Simulation summary

Crystal  Symmetry  Case  Functional  Result
CsRb2WO3F3  R3, #146  -  r²SCAN  elastic tensor component C44 18.09 GPa; maximum zone-centre phonon frequency ω_max of the modelled cell 918.9 cm-1; ΔH_mix relative to Rb3WO3F3 (R3) and Cs3WO3F3 (R3) -8.808 meV per atom; Hill-averaged Poisson ratio 0.327; longitudinal wave velocity of the polycrystalline aggregate 3.297 km s⁻¹; polycrystalline shear wave velocity 1.673 km s⁻¹
ordered Hf0.5Zr1.5Pd  P4mm, #99  -  SevenNet-0 (machine-learned potential)  elastic tensor component C44 18.96 GPa; Hill-averaged Poisson ratio 0.420; longitudinal wave velocity of the polycrystalline aggregate 4.139 km s⁻¹; polycrystalline shear wave velocity 1.540 km s⁻¹; θ_D^el 191.3 K
ordered In0.8Al0.2P  R3m, #160  -  GFN1-xTB (tight binding)  elastic tensor component C44 23.85 GPa; Hill-averaged Poisson ratio 0.326; Vickers hardness H_V from an empirical formula 4.023 GPa; longitudinal wave velocity of the polycrystalline aggregate 4.962 km s⁻¹; polycrystalline shear wave velocity 2.522 km s⁻¹; θ_D^el 286.2 K
Nb4B2SnP  P-6m2  -  SevenNet-l3i5 (machine-learned potential)  elastic tensor component C44 80.20 GPa; Hill-averaged Poisson ratio 0.311; longitudinal wave velocity of the polycrystalline aggregate 5.734 km s⁻¹; polycrystalline shear wave velocity 3.003 km s⁻¹; θ_D^el 402.8 K
CaHfPt2  P4/mmm, #123  -  PET-OMat-S (machine-learned potential)  elastic tensor component C44 33.70 GPa; Hill-averaged Poisson ratio 0.333; longitudinal wave velocity of the polycrystalline aggregate 3.476 km s⁻¹; polycrystalline shear wave velocity 1.740 km s⁻¹; θ_D^el 212.8 K
CuNi4AlP  P4/mmm, #123  -  SevenNet-0 (machine-learned potential)  elastic tensor component C44 50.67 GPa; Hill-averaged Poisson ratio 0.377; longitudinal wave velocity of the polycrystalline aggregate 5.679 km s⁻¹; polycrystalline shear wave velocity 2.525 km s⁻¹; θ_D^el 374.2 K
Hf3Zn2Ga  P4/mmm, #123  -  PET-OMat-S (machine-learned potential)  elastic tensor component C44 72.48 GPa; Hill-averaged Poisson ratio 0.327; longitudinal wave velocity of the polycrystalline aggregate 3.812 km s⁻¹; polycrystalline shear wave velocity 1.933 km s⁻¹; θ_D^el 245.3 K
NaLi2KI4  I-42m, #121  -  SevenNet-0 (machine-learned potential)  elastic tensor component C44 5.46 GPa; Hill-averaged Poisson ratio 0.326
NbMoVCrC2  P4mm, #99  -  MACE-MPA-0 (machine-learned potential)  elastic tensor component C44 106.9 GPa; Hill-averaged Poisson ratio 0.285; longitudinal wave velocity of the polycrystalline aggregate 7.857 km s⁻¹; polycrystalline shear wave velocity 4.308 km s⁻¹; θ_D^el 631.0 K
W3Al4  I4/mmm, #139  -  SevenNet-0 (machine-learned potential)  elastic tensor component C44 43.21 GPa; Hill-averaged Poisson ratio 0.418
LaNi2Ga  R-3m, #166  -  PET-OMat-S (machine-learned potential)  elastic tensor component C44 20.40 GPa; Hill-averaged Poisson ratio 0.328; longitudinal wave velocity of the polycrystalline aggregate 4.084 km s⁻¹; polycrystalline shear wave velocity 2.068 km s⁻¹; θ_D^el 261.8 K
GaVO4 (gallium orthovanadate)  Fd-3m, #227  -  PET-MAD-S 1.6 (machine-learned potential)  elastic tensor component C44 100.4 GPa; Hill-averaged Poisson ratio 0.373
Pb2SbBr  R-3m, #166  -  GGA-PBEsol  elastic tensor component C44 27.15 GPa; Hill-averaged Poisson ratio 0.285; longitudinal wave velocity of the polycrystalline aggregate 2.810 km s⁻¹; polycrystalline shear wave velocity 1.541 km s⁻¹; θ_D^el 160.6 K
Ti4CoSi  I422, #97  -  MACE-MPA-0 (machine-learned potential)  elastic tensor component C44 42.57 GPa; Hill-averaged Poisson ratio 0.369; longitudinal wave velocity of the polycrystalline aggregate 6.312 km s⁻¹; polycrystalline shear wave velocity 2.879 km s⁻¹; θ_D^el 392.2 K
Mg2Cu3Ge  R-3m, #166  -  PET-OMat-S (machine-learned potential)  elastic tensor component C44 44.67 GPa; Hill-averaged Poisson ratio 0.271; longitudinal wave velocity of the polycrystalline aggregate 5.107 km s⁻¹; polycrystalline shear wave velocity 2.864 km s⁻¹; θ_D^el 384.7 K
GeSi13  R3m  -  PET-OMat-S (machine-learned potential)  elastic tensor component C44 52.75 GPa; Hill-averaged Poisson ratio 0.218; Vickers hardness H_V from an empirical formula 8.893 GPa; longitudinal wave velocity of the polycrystalline aggregate 8.052 km s⁻¹; polycrystalline shear wave velocity 4.836 km s⁻¹; θ_D^el 580.8 K
Rb2LiIrI6  P-3m1, #164  -  PET-OMAD-S (machine-learned potential)  elastic tensor component C44 6.20 GPa; maximum zone-centre phonon frequency ω_max of the modelled cell 233.4 cm-1; Hill-averaged Poisson ratio 0.192
Pb6S3Se2Te  P3m1, #156  -  GGA-PBEsol  elastic tensor component C44 10.45 GPa
LaCd5  P6/mmm, #191  -  PET-OMat-S (machine-learned potential)  elastic tensor component C44 24.76 GPa; Hill-averaged Poisson ratio 0.318; longitudinal wave velocity of the polycrystalline aggregate 3.290 km s⁻¹; polycrystalline shear wave velocity 1.700 km s⁻¹; θ_D^el 194.0 K
Ba2ScAuO6  Fm-3m  -  GGA-PBEsol  elastic tensor component C44 82.70 GPa; Hill-averaged Poisson ratio 0.258; longitudinal wave velocity of the polycrystalline aggregate 5.957 km s⁻¹; polycrystalline shear wave velocity 3.403 km s⁻¹; θ_D^el 473.3 K
Mg2HgN2  I4/mmm  -  PET-OMat-S (machine-learned potential)  elastic tensor component C44 35.41 GPa; Hill-averaged Poisson ratio 0.271; longitudinal wave velocity of the polycrystalline aggregate 5.068 km s⁻¹; polycrystalline shear wave velocity 2.840 km s⁻¹; θ_D^el 397.3 K
CaMg2BiAs  P3m1  -  PET-OMAD-S (machine-learned potential)  elastic tensor component C44 31.70 GPa; Hill-averaged Poisson ratio 0.238; longitudinal wave velocity of the polycrystalline aggregate 4.041 km s⁻¹; polycrystalline shear wave velocity 2.370 km s⁻¹; θ_D^el 263.7 K
β-tellurium(VI) oxide  -  at 4 GPa  r²SCAN  elastic tensor component C44 195.1 GPa; Hill-averaged Poisson ratio 0.151; longitudinal wave velocity of the polycrystalline aggregate 6.734 km s⁻¹; polycrystalline shear wave velocity 4.318 km s⁻¹; θ_D^el 633.2 K
MgCd4Se2Te3  R3m, #160  -  PET-OMat-S (machine-learned potential)  elastic tensor component C44 11.48 GPa; Hill-averaged Poisson ratio 0.340; longitudinal wave velocity of the polycrystalline aggregate 3.312 km s⁻¹; polycrystalline shear wave velocity 1.630 km s⁻¹; θ_D^el 169.3 K